First-principles data

| Crystal | Symmetry | Case | Theory | Remark | Result |
|---|---|---|---|---|---|
| one H atom captured in an O vacancy in a-InGaZnO_x (In:Ga:Zn = 4:2:3) | - | q = -1, H–Ga = 1.57 Å, H–Zn = 2.13 Å, nearest O at 2.52 Å from H | r2SCAN meta-GGA | a learned potential made the glass; this method's wavenumbers just missed their lab check | highest hydrogen mode frequency, harmonic 1850 cm⁻¹; Bader charge of H -0.45 e |
| beta-gallium oxide | - | vacant O site complexed with a H interstitial defect (Vac_O–Hᵢ), 4-coordinate O site, mean O–Ga bond length 2.01 Å, spin-only moments 0 μB (charge +3) and 1 μB (charge +2), charge +2 in a higher-lying local minimum | HISS | one charge is never the lowest (negative U); the pair isn't bound at some charges; such values missed their lab check | vertical optical transition energy for electron ionization at q = +2 2.32 eV |
| non-crystalline InGaZnO₄ formed by cooling at 270 kelvin per picosecond | - | O atom (bonded to 4 Zn; 2.85 Å from the defect) at an O vacancy (charge 0; the missing O was bonded to 2 In and 2 Zn; nearest metals Zn at 1.7 Å, In at 1.9 Å, In at 2.1 Å, Zn at 2.6 Å and Zn at 3.2 Å) | HSE06 on r²SCAN geometries | such values missed their lab check; a learned potential made the glass | NQCC C_Q for ¹⁷O 3.35 MHz |
| amorphous SiO₂ with a surface OH density of 4.1 nm⁻² | - | C atom (in C12H14Hf; bonded to 3 C and Hf; one of 2 alike) of the adsorbed product of the step O-H* + O-Hf(MeCp)2(OMe)* → (O)2Hf(MeCp)2* + MeOH (earlier: Hf(MeCp)2Me(OMe) binds at O-H and loses Me as CH4), surface coverage 0.69 nm⁻² | HSE06 ΔSCF on r²SCAN+rVV10 geometries | its lab check passed, but had no case like this; one small patch, and a learned potential made the glass; the surface is metastable, as it has a lower form; the product may have lower forms | C 1s XPS binding energy referred to the vacuum level of the surface before adsorption and calibrated to a single measured peak 290.43 eV |
| bare molybdenum(110) | - | reaction MoO2Cl2 → MoO2Cl* + Cl* at a full inhibitor layer of thiophene (bound by thiophene → C4H4S*; 2.6 per nm²), less one molecule per cell,, 10 Pa gas pressure, 1.54 nm² cell | transition-state theory on r²SCAN+rVV10 | not checked against measurements; with estimated vibrations | log10(forward TOF / s⁻¹) at 400 °C, without the back reaction 4.2 |
| cyclo[C(CH2CH3)CH2CH2CH2CH2CH] adsorbed on Ru(10-11) | - | - | rev-vdW-DF2 | this method missed its lab check | E_ads (negative if bound) -1.63 eV; ΔEf [CH₄(g)/H₂(g) reference] 4.70 eV |
| w-aluminum nitride | - | N-site C complexed with a vacant N site (C_N–Vac_N), minimum-energy configuration at every charge state | r2SCAN meta-GGA | not checked against measurements | defect relaxation volume for q = 0 2.8 Å^3; dE_f/dε for biaxial strain in the (001) plane, tension positive, q = 0 -89 meV/%; strain derivative of the defect formation energy for uniaxial stress along [100] (tensile strain positive), charge state 0, minimum over defect orientations -36 meV/%; maximum ∂E_form/∂ε over orientations, uniaxial tension along [100] with lateral relaxation, charge state 0 -23 meV/% |
| o-hafnium oxide | Pca2₁ | Ti hopping between interstitial positions, path: the lowest for long-range travel along one line, charge +4 | HSE06 hybrid DFT | not checked against measurements | ΔP_min, lowest principal value of the transition-state elastic dipole tensor less the orientational average of the ground-state one (P > 0 for expansion) -17.0 eV; intermediate principal component of the activation elastic dipole, saddle point minus orientation-averaged ground state (positive if it expands the crystal) -8.4 eV; ΔP_max, largest principal elastic dipole of the transition state after subtracting the orientation-averaged ground-state dipole (positive for dilatation of the crystal) 12.7 eV |
| Br-exchanged Si(110):H (one H per top Si atom) with 7.2 H per nm² converted to Br | - | removal of one surface atom as SiBr4(g), surface unit cell of 1.25 nm² | r²SCAN+rVV10 | not checked against measurements; a rebuilt layer, which a real surface needn't reach; an upper bound | lowest removal energy found among the sites, with any ligands supplied by the surface 5.27 eV |
| Se-doped InP (F-43m, 7.3×10²⁰ cm⁻³, 3.7% of P sites substituted) | - | non-SOC calculation, ordered array of charge-neutral dopants, undoped r2SCAN+rVV10 cell parameters | r2SCAN meta-GGA | the same calculation in HSE06 missed its lab check | calculated carrier-induced bandgap shift at matched electron density (undoped host, uniform neutralising background) -0.011 eV |
| gaseous PMe2(hmds) | - | hmds: bis(trimethylsilyl)amido | PBE0-D3(BJ) | - | coordination bond length P-C, central atom to ligand 1.836 angstrom; coordination bond length P-N, central atom to ligand 1.724 angstrom; intrinsic atomic orbital charge on the central P 0.71 e; Bader charge of the central P atom 1.76 e |
| bare RuAl(110) surface | - | surface Ru atom (bonded to 6 Al and 4 Ru, and to Cl of the adsorbate; 0.2 Å above the adsorbate-free surface's top heavy atom; one of 4 alike) beside intact adsorbed NbCl5, surface coverage 1.00 nm⁻² | r²SCAN+rVV10 | at best metastable, as a reacted form is lower | shortest Ru-Al bond distance 2.55 angstrom; longest Ru–Al bond length 2.70 angstrom; min. Ru-Ru bond distance 2.99 angstrom; longest Ru–Ru bond 3.12 angstrom; Ru–Cl bond length to the adsorbate 2.39 angstrom |
| amorphous InGaZnO_x (In/Ga/Zn molar ratio 3/1/2) | - | O atom (bonded to 1 In, 1 Ga and 2 Zn at 1.87 to 2.15 Å), undefected host, quenched structure no. 1 | r2SCAN meta-GGA | such values missed their lab check; a learned potential made the glass | NQCC C_Q for ¹⁷O 2.79 MHz; electric field gradient asymmetry parameter 0.61 |
| amorphous InGaZnO_x (In/Ga/Zn molar ratio 5/1/3) | - | Ga atom (bonded to 4 O; 3.77 Å from the defect) at an O vacancy (charge +2; the missing O was bonded to 2 In, 1 Ga and 1 Zn; nearest metals In at 2.3 Å, In at 2.3 Å, Zn at 2.5 Å, Ga at 2.9 Å and In at 3.3 Å) | LAK on r²SCAN geometries | such values missed their lab check; a learned potential made the glass; the structure isn't a minimum in HSE06; includes a lasting rearrangement of the glass; the sign means little, as η is near 1 | ⁷¹Ga quadrupolar coupling constant C_Q 17.9 MHz |
| rhombohedral LaAlO3 | R-3c | Cu on Al's site, in its lowest form at each charge | HSE06 hybrid DFT | rough, as the host's stress is far from linear; not checked against measurements | ΔV_rel (q = -2, EF = EV) 15.1 Å^3; relaxation volume ΔV_rel of the -2 charge state, Fermi energy at the conduction band edge 18.1 Å^3; slope of defect formation energy vs. (001) biaxial tensile strain, charge state -2, Fermi level at VBM -317 meV/%; strain derivative of the defect formation energy under uniaxial tension along [100], charge state -2, Fermi level at the VBM -70 meV/% |
| distorted cubic TaN(100) without adsorbates | - | O atom (in OH; bonded to H, and to Ta of the surface) of reacted acetic acid (split into C2H3O (on Ta) and OH (on Ta)), surface coverage 0.65 nm⁻² | RPBE ΔSCF on r²SCAN+rVV10 geometries | not checked against measurements; the thin slab distorts; the surface is metastable, as it has a lower form; the slab is probably too thin, so it may be 0.4 eV off; other products may be lower | O 1s BE shift (adsorbate-free surface WF added, ref. O bound to H and C in AcOH gas) -5.51 eV |